Calculated properties

## reaction Rh(CH2CHCHCH2)(Cp)* → Rh(CH2CHCHCH)(Cp)* + H* on Rh(111) precovered with 12.7 H per nm², 1.57 nm² cell
harmonic transition-state theory on optB88-vdW//rev-vdW-DF2 results
remark: the same calculation in rev-vdW-DF2 missed its lab check on clean surfaces' barriers; an adsorbate's ring lies on the surface, and has nearly left its metal; an adsorbed state may be short-lived; may be too fast, as any rise to the separated fragments isn't counted
log10 of the forward rate constant in s⁻¹ at 200 °C: 0.9
log10 of the forward rate constant in s⁻¹ at 300 °C: 3.0
log10 of the forward rate constant in s⁻¹ at 400 °C: 4.5

## amorphous Al2O3 on β-Ga2O3(-201), O atom (bonded to 2 Al at 1.76 to 1.86 Å and 1 Ga at 2.12 Å; 2.5 Å from the defect's centre; 1.2 Å into the amorphous Al2O3 from the interface) at interstitial H (charge -1; 1.1 Å into the amorphous Al2O3 from the interface) in a stack
HSE results
remark: one small model of the interface; the glass has partly ordered
IAO partial charge on O in the ground state: -0.86 e

## amorphous InGaZnO4 slab bearing 6.9 OH per square nanometer of surface, band of the umbrella of CH3 bonded to Ga (one mode per cell) at the reacting site after the step O-GaMe2* + H2O → O-GaMe(OH)* + CH4 (earlier: GaMe3 binds at O-H and loses Me as CH4), 1.2 nm² cell
rev-vdW-DF2 results
remark: such values missed their lab check in r2SCAN+rVV10; one small patch, and a learned potential made the glass; the product may have lower forms
harmonic normal-mode frequency: 1189 cm⁻¹

## beta-trisilicon tetranitride, V_N-O_N associate, on the N site with 3 Si neighbours at a mean 1.73 Å and the N site with 3 Si neighbours at a mean 1.74 Å, net spin 0 μB at charge +2 and 1 μB at charge +1, in a metastable form at charge +1
HISS results
remark: one charge is never the lowest (negative U); the pair isn't bound at some charges; such values missed their lab check
vertical photoluminescence energy for electron capture at charge +2: 1.98 eV
E_opt (vertical), electron photoionization to the conduction band from charge +1: 3.97 eV
vertical photoluminescence energy for hole capture at charge +1: 2.65 eV
vertical optical ionization energy, hole to the valence band, initial charge state +2: 4.64 eV

## Ti solute at the Σ5(310)[001] STGB in fcc Al, one solute atom per 1.01 nm²
GGA-PBEsol results
remark: only its sign in r2SCAN was checked against measurements; may depend on the cell's size
solute-induced change in the work of separation per solute atom in the Rice-Wang model, lowest-energy site on either fracture surface (negative = embrittling): 0.14 eV

## the aqueous cleavage of the Si-N bond of SiF3-N(SiH3)2 (a cluster model of silicon nitride) by HF, 1 further explicit water, etchant at 1 mol/L, associative path
PBE0-D3(BJ)/SMD//B3LYP-D4 results
remark: this method missed its lab check
Gibbs free energy of the third intermediate (adduct) relative to the separated reactants at 25 °C: -3.4 kJ mol⁻¹
product-complex free energy at 25 °C, referenced to the free reactants: -26.1 kJ mol⁻¹

## EtOH adsorbed on α-cristobalite SiO2(101) with 4.9 OCH3 per nm², coverage 0.61 per nm², intact
r2SCAN+rVV10 results
remark: not checked against measurements; distant slab atoms move, so it may depend on the cell's size
E_ads (negative for stable adsorption): -0.54 eV

## amorphous InGaZnO_x (In/Ga/Zn molar ratio 2/1/3), O atom (neighbours Zn at 1.94 Å (which has 4 O), Ga at 2.01 Å (5 O), Zn at 2.12 Å (4 O), In at 2.33 Å (6 O); 3.14 Å from the defect) at an O vacancy (charge +2; the missing O was bonded to 2 Ga and 2 Zn; nearest metals Ga at 1.9 Å, Zn at 2.4 Å, Ga at 2.4 Å, Zn at 2.5 Å and Zn at 3.6 Å), 1 eV broadening, energy scale calibrated to ZnO's measured peak
LAK with a full core hole on r2SCAN geometries results
remark: not checked against measurements; a learned potential made the glass; includes a lasting rearrangement of the glass
peak absorption cross section at the oxygen K edge (1st peak out of 4): 1.35 Mb
oxygen K-edge photoabsorption cross section at peak 2 of 4: 0.71 Mb
peak absorption cross section σ_peak at the oxygen K edge (3rd peak out of 4): 0.55 Mb
oxygen K-edge X-ray absorption cross section at peak 4 of 4: 0.42 Mb

## gas-phase dissociative electron attachment e⁻ + NbPhF4 → NbPhF3 + F⁻
B2GP-PLYP-D3(BJ)//ωB97X-D3(BJ) results
remark: not checked against measurements
thermodynamic threshold (T = 0 K): 2.07 eV

## wurtzite gallium mononitride in P6_3mc, No. 186, Mn_Ga-Cd_Ga associate, charge 0, spin 3/2, about Cs symmetry, nucleus: Mn with 4 N at 1.79 to 1.94 Å, part of the defect and with the most spin
HSE results
remark: transition-metal guests' couplings missed their lab check; the orbital term is left out, and may be large
⁵⁵Mn isotropic hyperfine coupling constant: -88.6 MHz
A_aniso(⁵⁵Mn) (A∥ = A_iso + 2A_aniso): -42.4 MHz

## transition state of the gas-phase oxidative addition CuCp + CH3OH → CuH(CH3O)Cp, singlet path
ωB97X-D3(BJ) results
d(O–H) of the breaking bond: 1.74 Å
MBO of the breaking O–H bond: 0.14
bond-forming Cu···O distance: 1.82 Å
Mayer bond order (MBO) of the Cu–O bond being formed: 0.83
bond-forming Cu···H distance: 1.43 Å
Mayer bond order (MBO) of the Cu–H bond being formed: 0.67

## Si(111)-(2×2) adatom/rest-atom model + 3.9 HF/nm² (adsorbed on the bare surface), reaction HF(g) → HF(surface, split or whole), 1.53 nm² cell
RPBE//r2SCAN+rVV10 results
remark: r2SCAN+rVV10 missed its lab check on metals; a rebuilt layer, which a real surface needn't reach
mean reaction energy between zero coverage and this coverage: -2.36 eV
mean ΔE_rxn from 2.0 nm⁻² up to this coverage: -2.00 eV